First-principles data

cubic NiAl (nickel monoaluminide) (Pm-3m), dissolved Y, rich limits set by the pure elements or spontaneous vacancies, ignoring other compounds; RPBE on r2SCAN geometries (remark: the same calculation in r2SCAN missed its lab check); equilibrium activation energy Q for diffusion via Al vacancies in the Ni-rich limit, measured from its lowest-energy site: 2.13 eV; activation energy for Al-vacancy-mediated diffusion at equilibrium under Al-rich conditions, referenced to the most stable site: 3.17 eV
4H-SiC (space group P6₃mc) in which Zn replaces 2.78% of the Si atoms (1.3×10²¹ cm⁻³), periodic array of neutral dopants, site beside 4 C (hexagonal), at the undoped r2SCAN lattice, site symmetry 3m, no spin-orbit coupling; r²SCAN (remark: not checked against measurements; another form is close in energy, and other methods may prefer it); spin magnetic moment per dopant atom: 1.93 Bohr magnetons; spin magnetic moment at the Zn site: 0.17 Bohr magnetons; magnetic moment on the nearest neighbors of Zn: 0.66 Bohr magnetons
Ta_3 cluster on TiN(111) with F at 100% of the next-layer N sites, lowest form found, including any reaction with the surface; r2SCAN+rVV10 (remark: this method missed its lab check; it reacts with the surface, and a lower structure may well be missing; an idealized termination); −E_form per atom of the adsorbed cluster, relative to isolated adatoms (positive = stable): 1.70 eV; energy per metal atom referenced to the bulk phase of the metal: 2.54 eV; E_b = (E_slab + n E_atom − E_cluster/slab)/n: 5.77 eV
HfO₂:Ce (6.25 cat%) in the monoclinic P21/c phase, clamped to the polar phase's (001) plane at +1% biaxial strain, in its own lowest orientation, one quasi-random Hf30Ce2O64 cell; HSE06 on r2SCAN+rVV10 geometries (remark: not checked against measurements); shift of the highest occupied level from its position in the polar Pca2_1 film, using anion alignment: -0.04 eV; CBO with respect to the polar Pca21 film, aligned at the anions: 0.11 eV
In-Ga-Zn oxide (amorphous, 3:1:2 metal atomic ratio), O atom (bonded to 2 In and 2 Zn; 3.30 Å from the defect) at an O vacancy (charge 0; the missing O was bonded to 1 In and 2 Zn; nearest metals Zn at 1.7 Å, Zn at 1.8 Å, In at 1.8 Å, In at 3.2 Å and Ga at 3.5 Å); r²SCAN (remark: such values missed their lab check; a learned potential made the glass); electric quadrupole coupling constant C_Q of the O-17 nucleus: 2.68 MHz; EFG asymmetry parameter η: 0.89
cubic yttrium(III) oxide, yttrium vacancy defect, on the Y site with 6 O neighbours at a mean 2.28 Å, net spin 0 μB at charge -1 and 1 μB at charge -2, in a metastable form at charge -2; HISS (remark: one charge is never the lowest (negative U); a lower electronic state was found; one vibration describes it poorly; from an extrapolated curve; such barriers missed their lab check, and real ones can be far lower); classical thermal barrier for electron capture from the 1D configuration-coordinate model, starting charge state -1: 0.13 eV; Marcus electron-capture barrier, q = -1: 0.00 eV
In-Ga-Zn oxide (amorphous, 10:1:1 metal atomic ratio), O atom (bonded to 3 In and 1 Zn; 3.31 Å from the defect) at an O vacancy holding one H (charge +1; as H on metal; the missing O was bonded to 2 Ga and 1 Zn; nearest metals Ga at 1.8 Å, Zn at 1.9 Å, Ga at 2.8 Å, Ga at 3.2 Å and In at 3.5 Å); r²SCAN (remark: such values missed their lab check; a learned potential made the glass); electric quadrupole coupling constant C_Q of the O-17 nucleus: 1.55 MHz; EFG asymmetry parameter η: 0.88
hexagonal TaN (tantalum mononitride) (P-6m2), vacancy-mediated rhodium diffusion, on Ta's site, paired with a vacancy of Ta; optB86b-vdW on r2SCAN geometries (remark: not checked against measurements; activation energies built on it missed their lab check); migration energy in the (001) plane: 3.59 eV; upper-bound activation energy for migration in three dimensions: 4.20 eV; E_saddle,max (solute hops) − E_min (solute–vacancy pair): 2.98 eV
shorted capacitor of tetragonal (P4mm) BaTiO3 (001) on SrO-ended SrRuO3(001) and under TiN(001), 17 cation planes thick, ending in TiO2, cubic perovskite SrRuO3 and rock-salt TiN strained to fit the film, abrupt single-domain model, polarized away from the top interface, reached by spontaneous reversal from the opposite polarity; PBEsol on r2SCAN+rVV10 geometries (remark: the same calculation in HSE06 missed its lab check; the top electrode is strained by up to 6.1%; sensitive to spin; carriers spilled into the film in r2SCAN+rVV10, so barriers and fields reflect a pinned band edge, not the interface); electron Schottky barrier height with polarization pointing away from the interface: -0.04 eV; electron barrier Φ_e at the interface with positive bound polarization charge: -0.02 eV; Schottky barrier for holes Φ_Bp (P away from the contact): 1.87 eV; hole Schottky barrier height with polarization pointing toward the interface: 1.85 eV
cubic BN (boron nitride) (F-43m), nitrogen self-interstitial, charge +1, D2d symmetry; RPBE at r2SCAN's lattice; length of the defect's N-N bond: 1.248 Å
o-hafnium dioxide (Pca2₁), aluminum-hydrogen pair (Al_Hf–Hᵢ), charge -1, spin 1/2, about C1 symmetry, nucleus: Hf with 7 O at 2.03 to 2.27 Å, 5.91 Å from the atom with the most spin; PBEsol on HSE06 geometries (remark: this charge is never the stable one; the electron may be partly the host's own); integrated spin magnetization in the atom's Voronoi volume: 0.004 electrons
single interstitial Ta atom in a-SiO₂, charge 0, mean over cells' lowest sites; HSE06 on r2SCAN geometries (remark: not checked against measurements; a learned potential made the glass); solution energy relative to an isolated Ta atom: -3.91 eV
ZB gallium(III) arsenide, beryllium-vacancy pair (Be_Ga–Vac_As), charge +1, spin 1/2, about Cs symmetry, nucleus: Ga with 3 As at 2.40 to 2.41 Å, 4.22 Å from the atom with the most spin, mean of 2 alike; r2SCAN on HSE06 geometries (remark: this charge is never the stable one; the isotropic part lacks core polarization; in a test radical the isotropic part was over 25% off the all-electron value); Fermi contact term for ⁶⁹Ga: 25.9 MHz; axial hyperfine coupling constant b of ⁶⁹Ga (with A∥ = a + 2b): 15.3 MHz
α-aluminium oxide (R-3c), fluorine-zinc pair (F_O–Zn_Al), in its lowest form at each charge; HSE (remark: the supercell may bias an open shell's anisotropy; not checked against measurements); formation energy relative to the unstrained crystal at -1.5% hydrostatic volume strain, charge +1, Fermi energy at the valence band edge: 171 meV; formation energy relative to the unstrained crystal at +1.5% hydrostatic volume strain, charge +1, Fermi energy at the valence band edge: -174 meV; change in defect formation energy at +2% biaxial strain in the (001) plane for charge state +1, with the Fermi level at the VBM: -261 meV; strain-induced shift in formation energy for the lowest-energy defect orientation, uniaxial stress along [100], -1% strain, q = +1, E_F = E_VBM: 54 meV; strain-induced shift in formation energy for the lowest-energy defect orientation, uniaxial stress along [100], +1% strain, q = +1, E_F = E_VBM: -72 meV
gaseous MoH(CH2CHCH2)3; ωB97X-D3(BJ); permanent electric dipole moment (μ): 1.17 D
alpha-gallium(III) nitride, aluminum-nitrogen pair (Al_Ga–Nᵢ), charge +2, C1 symmetry, local vibrational mode: the 7th highest of 8, in a phonon gap; r²SCAN; fractional contribution to the kinetic energy of the mode from one nitrogen atom located 1.86 Å from the defect aluminum: 0.03; angle between the c axis and the displacement of the defect Al atom: 85 °
individual Al atom on the (0001) surface of Zr; transition-state theory on PBEsol (remark: the same calculation in r2SCAN+rVV10 missed its lab check on barriers; only a scale, as the barrier is under 3 kT); per-path rate constant for hopping in the lowest-barrier direction at 250 °C: 4.5e+11 s⁻¹; per-path rate constant for hopping in the lowest-barrier direction at 400 °C: 7.3e+11 s⁻¹
cubic diamond (carbon), boron-boron pair (B_C–B_C), charge -1, spin 1/2, about D3d symmetry, nucleus: C with 3 C at 1.53 to 1.54 Å and 1 B at 1.56 Å, 1.56 Å from the atom with the most spin, mean of 6 alike; HSE; smallest-magnitude principal value of the ¹³C hyperfine tensor: -0.73 MHz; intermediate-magnitude principal value of the ¹³C hyperfine tensor: -1.22 MHz; ¹³C hyperfine tensor eigenvalue with the largest absolute value: 8.42 MHz; core polarisation term of the ¹³C isotropic HFCC: -1.61 MHz
fluorinated monoclinic HfO2(-111), with 18.3 F per nm², top Hf atom (originally bonded to 6 F; already out on the surface, 6.3 Å from its lattice site) carrying 3 HCOO (the surface has 3 F fewer), in a rebuilt form of the surface, 1.31 nm² cell; r2SCAN+rVV10 (remark: includes a rearrangement of the surface; the surface has many rebuilt forms, and lower ones may exist; the surface is metastable, as it has a lower form); Bader charge on Hf: 2.85 e; Σq_Bader over the ligands: -1.97 e; outward atomic displacement of Hf: -1.09 Å; shortest surface bond of the Hf atom: 2.13 Å; number of bonds still linking the Hf atom to the surface: 3
cleavage of the Ta–O bond by aqueous OH⁻ in the TaO(OH)₂-OTaO(OH)₂ cluster model of Ta₂O₅, 6 further explicit waters, etchant at 1 mol/L, hydrolysis; ωB97M-V/C-PCM//B3LYP-D4 (remark: this method missed its lab check; the change with temperature is unreliable; the metal has fewer neighbors than in many solids, so may react far more easily than its film; the metal may hold too few waters; ωB97M-V's barriers on metals are below measured ones; forms with a further bridge, which can be much lower, were left out); lg(k/s⁻¹) per bond from Eyring theory at 80 °C and c(etchant) = 1 mol/L: 2.5
zinc-blende boron phosphide, interstitial titanium atom, charge +1, 3 unpaired electrons, no free-carrier scattering, 1e20 defects/cm³; r2SCAN + T-matrix and Boltzmann transport (remark: this method missed its lab check on dopants that give free carriers; leaves out scattering by the defect's spin or reorientation); mode-averaged phonon-defect scattering rate at ν = 1.5 THz: 0.13 ns⁻¹; mode-averaged phonon-defect scattering rate at ν = 2 THz: 0.41 ns⁻¹; mode-averaged phonon-defect scattering rate at ν = 3 THz: 2.3 ns⁻¹; mode-averaged phonon-defect scattering rate at ν = 4 THz: 8.3 ns⁻¹; mode-averaged phonon-defect scattering rate at ν = 6 THz: 68 ns⁻¹; mode-averaged phonon-defect scattering rate at ν = 8 THz: 210 ns⁻¹
individual Sb atom on the (100) surface of Ni; r2SCAN+rVV10 (remark: not checked against measurements); adsorption energy relative to the free atom (negative = bound): -4.775 eV
p(2×2) asymmetric-dimer phase of bare Ge(100), band of the twist of CH2 bonded to C and N (mixed with the rock of CH3 bonded to C; 4 modes per cell) at the reacting site after the step Hf(NEtMe)4 → Hf(NEtMe)3* + NEtMe*, 1.3 nm² cell; r2SCAN+rVV10 (remark: the product may have lower forms); band composition (share of the assigned motion): 71 %
zb-Al₀.₆₇Sc₀.₃₃N:Ca,Ti with Ca on 4.17% and Ti on 4.17% of cation sites, stress-free, one quasi-random Al28Sc16Ti2Ca2N48 cell; HSE06 on r2SCAN+rVV10 geometries (remark: not checked against measurements); VBM position with the wurtzite VBM as zero, anion-aligned: 0.14 eV; CBO with respect to the wurtzite phase (anion-aligned, positive if higher than in wurtzite): -0.09 eV